{"formula": "gaseous AlCl3(NMe3)", "case": "name: trichloro(trimethylamine)aluminium", "xc": "binary-encounter-Bethe (BEB) theory on G0W0 levels//ωB97X-D3(BJ)", "remark": "not checked against measurements", "total electron impact ionisation cross-section at 100 eV [Å²]": 22.8, "total electron impact ionisation cross-section at 200 eV [Å²]": 17.7, "total electron impact ionisation cross-section at 500 eV [Å²]": 10.2, "total electron impact ionisation cross-section at 1000 eV [Å²]": 6.12}
{"formula": "gaseous MeCHO", "case": "name: acetaldehyde", "xc": "binary-encounter-Bethe (BEB) theory on G0W0 levels//ωB97X-D3(BJ)", "remark": "not checked against measurements", "total electron impact ionisation cross-section at 100 eV [Å²]": 6.60, "total electron impact ionisation cross-section at 200 eV [Å²]": 5.44, "total electron impact ionisation cross-section at 500 eV [Å²]": 3.29, "total electron impact ionisation cross-section at 1000 eV [Å²]": 2.02}
{"formula": "gaseous Cu(hfac)2", "case": "name: bis(hexafluoroacetylacetonato)copper", "xc": "binary-encounter-Bethe (BEB) theory on G0W0 levels//ωB97X-D3(BJ)", "remark": "not checked against measurements", "total electron impact ionisation cross-section at 100 eV [Å²]": 38.1, "total electron impact ionisation cross-section at 200 eV [Å²]": 34.9, "total electron impact ionisation cross-section at 500 eV [Å²]": 23.1, "total electron impact ionisation cross-section at 1000 eV [Å²]": 14.8}
{"formula": "gaseous RuOCl3", "case": "name: trichlorooxoruthenium", "xc": "binary-encounter-Bethe (BEB) theory on G0W0 levels//ωB97X-D3(BJ)", "remark": "not checked against measurements", "total electron impact ionisation cross-section at 100 eV [Å²]": 15.9, "total electron impact ionisation cross-section at 200 eV [Å²]": 12.7, "total electron impact ionisation cross-section at 500 eV [Å²]": 7.54, "total electron impact ionisation cross-section at 1000 eV [Å²]": 4.58}
{"formula": "gaseous SF2Cl", "case": "name: chlorodifluorosulfur", "xc": "binary-encounter-Bethe (BEB) theory on G0W0 levels//ωB97X-D3(BJ)", "remark": "not checked against measurements", "total electron impact ionisation cross-section at 100 eV [Å²]": 8.70, "total electron impact ionisation cross-section at 200 eV [Å²]": 7.29, "total electron impact ionisation cross-section at 500 eV [Å²]": 4.49, "total electron impact ionisation cross-section at 1000 eV [Å²]": 2.77}